Computed values

Calculations on the etch step (*Ge)3Ge(OCH3) + HF(g) → (*Ge)2GeF(OCH3) + *GeH (HF breaking the Ge-Ge back bond) on Ge(111) whose top-layer Ge atoms each carry one H (1.25 nm² cell) with r2SCAN+rVV10 yield a r(Ge-F) at the TS, bond formed of 2.03 Å, a r(Ge-H) at the TS, bond formed of 1.75 Å, a F-H separation at the saddle point (bond broken in the reaction) of 1.18 Å, a Ge···Ge separation in the transition state, a bond that is broken of 3.08 Å and a lower bound on the magnitude of the transition-state imaginary frequency of 744 cm-1.
With r2SCAN+rVV10, we obtain for the etch step (*Ge)(*Si)GeF2 + HF(g) → (*Ge)GeF3 + *SiH (HF breaking the Ge-Si back bond; once the site has reacted with 1 F2) on F-covered Si₀.₅Ge₀.₅(100) surface (2×1, 1 F on each dimer atom) (at the Ge that starts bonded to F at 1.72, F at 1.78, Si at 2.40 and Ge at 2.43 Å, whose 2.40 Å bond breaks, 1.22 nm² cell) (remark: one random arrangement of the alloy) a Ge-F distance at the transition state (a bond that the reaction forms) of 1.91 Å, a Si-H distance at the transition state (a bond that the reaction forms) of 1.81 Å, a scissile F–H bond length in the transition structure of 1.16 Å, a scissile Ge–Si bond length in the transition structure of 2.98 Å and a TS imaginary frequency (lower bound) of 801 cm-1.